DFT results

Compound	Symmetry	Case	Functional	Result
tetragonal In₄P₂AsSb	#82	-	SevenNet-0 (machine-learned potential)	elastic modulus C44 19.18 GPa; VRH Poisson's ratio 0.335; hardness (Vickers, empirical estimate) 2.455 GPa; polycrystalline longitudinal sound velocity 3.597 km s⁻¹; transverse sound velocity vt of the polycrystalline aggregate 1.794 km s⁻¹; Debye temperature from elastic constants 193.9 K
hexagonal TiZnGa	#194	-	PET-MAD-S 1.6 (machine-learned potential)	elastic modulus C44 72.49 GPa; VRH Poisson's ratio 0.239; polycrystalline longitudinal sound velocity 5.280 km s⁻¹; transverse sound velocity vt of the polycrystalline aggregate 3.093 km s⁻¹; Debye temperature from elastic constants 412.4 K
tetragonal Co₂Al₂SiGe	#129	superlattice with 2/2 periodicity	PET-OMat-S (machine-learned potential)	elastic modulus C44 61.11 GPa; VRH Poisson's ratio 0.280; polycrystalline longitudinal sound velocity 6.455 km s⁻¹; transverse sound velocity vt of the polycrystalline aggregate 3.568 km s⁻¹; Debye temperature from elastic constants 493.0 K
tetragonal PdCd₄Au₂	#115	-	PET-MAD-S 1.6 (machine-learned potential)	elastic modulus C44 24.47 GPa; ω_max(Γ) of the simulation cell 157.7 cm-1; VRH Poisson's ratio 0.397
tetragonal CeSeBr	#129	-	SevenNet-l3i5 (machine-learned potential)	elastic modulus C44 24.17 GPa; ω_max(Γ) of the simulation cell 181.6 cm-1; VRH Poisson's ratio 0.303; polycrystalline longitudinal sound velocity 3.753 km s⁻¹; transverse sound velocity vt of the polycrystalline aggregate 1.995 km s⁻¹; Debye temperature from elastic constants 221.7 K
3R-WSe2	R3m	-	r²SCAN+rVV10	elastic modulus C44 14.37 GPa; VRH Poisson's ratio 0.216
tetragonal FeNiZn₄Ag₂	#123	-	PET-OMat-S (machine-learned potential)	elastic modulus C44 61.05 GPa; ω_max(Γ) of the simulation cell 207.4 cm-1; VRH Poisson's ratio 0.330; polycrystalline longitudinal sound velocity 4.235 km s⁻¹; transverse sound velocity vt of the polycrystalline aggregate 2.132 km s⁻¹; Debye temperature from elastic constants 293.8 K
tetragonal scandium sesquitelluride	#109	-	SevenNet-0 (machine-learned potential)	elastic modulus C44 5.63 GPa; ω_max(Γ) of the simulation cell 268.2 cm-1; VRH Poisson's ratio 0.315; polycrystalline longitudinal sound velocity 2.158 km s⁻¹; transverse sound velocity vt of the polycrystalline aggregate 1.122 km s⁻¹; Debye temperature from elastic constants 105.0 K